According to r²SCAN ΔSCF on HSE06 geometries, the mean line of the regular Y atoms inside the amorphous Y2O3 in a stack of amorphous Y2O3 on amorphous SiO2 (remark: one small model of the interface) has an Y 3d XPS chemical shift relative to the free YF₃ molecule (solid referred to the valence band edge of amorphous Y₂O₃, molecule to the vacuum level) of -10.68 eV.